Computed values

When the complex formed by substitutional B and substitutional Bi (B_Ge–Bi_Ge) in Ge (at the measured lattice, charge 0, C3v symmetry, local vibrational mode: the highest of 2, 2-fold degenerate) is calculated with HSE06 hybrid DFT, the ω_harm (64-site cell, 1 k-point) is 558 cm^-1.

When the band of the twist of CH2 bonded to two C (mixed with the twist of CH2 bonded to C and Si; one mode per cell) at the reacting site before the step O-H* + O-Si(nPr)Cl2* → (O)2Si(nPr)Cl* + HCl (earlier: Si(nPr)Cl3 binds at O-H and loses Cl as HCl) on amorphous SiO2 with 4.1 OH per nm² (1.5 nm² cell) is calculated with r2SCAN+rVV10 (remark: such values missed their lab check in r2SCAN+rVV10; one small patch, and a learned potential made the glass), the harmonic wavenumber is 1329 cm^-1 and the harmonic frequency with H replaced by D is 973 cm^-1.

When a gain peak (mostly the antisymmetric N-H stretch of NH2 bonded to Hf) in the infrared difference spectrum (after less before, reacting groups only, field normal to the surface, 20 cm-1 line width) of the step N-H* + N-Hf(NH2)3* → (N)2Hf(NH2)2* + NH3 (earlier: HfCl4 binds at N-H and loses Cl as HCl, then NH3 replaces the grafted group's Cl with NH2, releasing HCl (three times)) on AlN(10-10) with all Al on-top sites singly occupied by NH2 and all N on-top sites by H (lateral cell size 0.9 nm²) is calculated with r2SCAN+rVV10 (remark: the product may have lower forms), the harmonic wavenumber is 3561 cm^-1.

When the band of the symmetric N-H stretch of weakly hydrogen-bonded NH2 bonded to Si (7 modes per cell) at the reacting site before the step N-H* + HfI4 → N-HfI3* + HI on β-Si3N4(0001) with NH2 and NH coverages of 6.0 and 6.0 nm⁻² (lateral cell size 1.5 nm²) is calculated with DFT (PBEsol) (remark: such values missed their lab check in r2SCAN+rVV10), the intensity-weighted average harmonic wavenumber is 3368 cm^-1.

We ran r2SCAN meta-GGA on the complex formed by a Si dopant on a Ga site and a Zn dopant on a Ga site (Si_Ga–Zn_Ga) in GaN (charge 0, C1 symmetry, local vibrational mode: the 5th highest of 8, mostly of atoms other than the defect's Si, in a phonon gap) (remark: its lab check passed, but had no case like this) and found that its harmonic wavenumber is 491 cm^-1, its ω_harm (defect ²⁸Si → ³⁰Si) is 491 cm^-1 and its mode wavenumber in the harmonic approximation (one N 1.74 Å from the defect's Si labelled as ¹⁵N rather than ¹⁴N) is 482 cm^-1.

When the band of the rock of CH3 bonded to Si (mixed with the antisymmetric Si-C stretch of CH3 bonded to Si; the 3rd highest in wavenumber of 3 such; 2 modes per cell) at the reacting site after the step O-H* + SiMe3(NMe2) → O-SiMe3* + HNMe2 on hydroxylated α-Al2O3(1-102) (4.1 terminal OH/nm², 4.1 bridging OH/nm²) (lateral cell size 1.2 nm²) is calculated with r2SCAN+rVV10 (remark: such values missed their lab check in r2SCAN+rVV10; the product may have lower forms), the intensity-weighted average harmonic wavenumber is 668 cm^-1 and the harmonic frequency with H replaced by D is 515 cm^-1.

When the complex formed by a Si dopant on an In site and a Ga vacancy (Si_In–V_Ga) in CuAu-I ordered In0.5Ga0.5As (In and Ga in alternate (001) planes (the real alloy is mostly random), charge -2, C1 symmetry, local vibrational mode: the 3rd highest of 3) is calculated with HSE06 at r2SCAN's lattice, the ω_harm (64-site cell, 1 k-point) is 343 cm^-1.

We ran DFT (PBEsol) on the band of the torsion of CH3 bonded to three Mo (one mode per cell) at the reacting site after the step Pt(MeCp)Me3 → Pt(MeCp)Me2* + Me* on Mo(110) with no preadsorbed species (lateral cell size 1.1 nm²) (remark: such values missed their lab check in r2SCAN+rVV10; other bonds also changed, which the equation doesn't show; the product may have lower forms) and found that its harmonic wavenumber is 429 cm^-1.